| Compound | Space group | Method | Remark | Formation energy [eV per atom] | expt. |
|---|---|---|---|---|---|
| Y7Pt2Se2 | Imm2 | DFT-HSE06 | doubtful: it includes the strain energy of another functional's geometry | -1.31 | - |
| L11-ordered AuCu | - | PBEsol+D3(BJ) | doubtful: it includes the strain energy of another functional's geometry | 0.06 | AuCu (phase not stated): formation enthalpy = -4.46 kcal/mol (298.15 K) |
| Ge2Mo2TiZr | Pmn21, #31 | rVV10 | doubtful: it includes the strain energy of another functional's geometry | -0.43 | - |
| bismuth phosphate | Cmcm, #63 | MACE-MPA-0+D3(BJ) (machine-learned potential) | - | -2.20 | BiPO4 (monoclinic, P21/c): formation enthalpy = -1173 kJ/mol |
| BiSSbSeTe | Cm, #8 | SCAN | doubtful: it includes the strain energy of another functional's geometry | -0.19 | - |
| GaPd2S3 | Cm, #8 | DFT-PBEsol | - | -0.45 | - |
| BeS3TeZn3 | R3m, #160 | DFT-HSE06 | - | -0.82 | - |
| AuSbTe | C2/c, #15 | DFT-HSE06 | - | -0.14 | - |
| C6Mo3TaTi4 | P1, #1 | DFT-PBEsol | - | -0.63 | - |
| Au5CaGaGe | Imm2, #44 | DFT-HSE06 | doubtful: it includes the strain energy of another functional's geometry | -0.30 | - |
| CuMgP | P63/mmc, #194 | DFT (LDA) | - | -0.43 | - |
| Cr6PdRu | Pm-3, #200 | RPA@r²SCAN | doubtful: it includes the strain energy of another functional's geometry | 0.14 | - |
| Ce2Cu2In | P4/mbm, #127 | DFT-HSE06 | doubtful: it includes the strain energy of another functional's geometry | -0.23 | - |
| Au2C3SeS2 | P-1 | DFT-r2SCAN | doubtful: it includes the strain energy of another functional's geometry | 0.10 | - |
| Ni2YZn4 | P42/mnm, #136 | optPBE-vdW | doubtful: it includes the strain energy of another functional's geometry | -0.34 | - |
| Cd2HgS6Zn3 | Pm, #6 | MACE-MPA-0 (machine-learned potential) | - | -0.62 | - |